Crystal & System & Functional & Remark & Work function Φ of the adsorbate/substrate system [eV] \\
\hline
W(110) (clean surface) & intact adsorbed AlEt3, adsorbed at an areal density of 0.88/nm² & r2SCAN on r2SCAN+rVV10 geometries & at best metastable, as a reacted form is lower & 3.92 \\